{"compound": "single Ti atom adsorbed on the Ru(0001) surface at a biaxial tensile strain of 3%", "method": "transition-state theory on PBEsol with r²SCAN+rVV10's prefactor", "remark": "not checked against measurements", "single-path hopping rate in the most favorable direction at 25 °C [s⁻¹]": 3e+06, "single-path hopping rate in the most favorable direction at 100 °C [s⁻¹]": 5.3e+07, "single-path hopping rate in the most favorable direction at 250 °C [s⁻¹]": 1.4e+09, "single-path hopping rate in the most favorable direction at 400 °C [s⁻¹]": 8.9e+09}
{"compound": "a single Ti adatom on Cu(111) under 1.5% of biaxial compression", "method": "transition-state theory on RPBE with r²SCAN+rVV10's prefactor", "remark": "not checked against measurements; only a scale, as the barrier is under 3 kT", "single-path hopping rate in the most favorable direction at 25 °C [s⁻¹]": 1.7e+12, "single-path hopping rate in the most favorable direction at 100 °C [s⁻¹]": 1.8e+12, "single-path hopping rate in the most favorable direction at 250 °C [s⁻¹]": 1.8e+12, "single-path hopping rate in the most favorable direction at 400 °C [s⁻¹]": 1.9e+12}
{"compound": "a single Ni adatom on Au(111) under 1.5% of biaxial tension", "method": "transition-state theory on PBEsol with r²SCAN+rVV10's prefactor", "remark": "not checked against measurements; only a scale, as the barrier is under 3 kT", "single-path hopping rate in the most favorable direction at 400 °C [s⁻¹]": 2.3e+11}
{"compound": "single Pt adatom on Pt(111) with 1/4 ML of adsorbed N", "method": "transition-state theory on r²SCAN+rVV10", "remark": "not checked against measurements; the program warned about an electronic state; the added element's arrangement is assumed", "single-path hopping rate in the most favorable direction at 25 °C [s⁻¹]": 900000, "single-path hopping rate in the most favorable direction at 100 °C [s⁻¹]": 1.9e+07, "single-path hopping rate in the most favorable direction at 250 °C [s⁻¹]": 5.9e+08, "single-path hopping rate in the most favorable direction at 400 °C [s⁻¹]": 4e+09}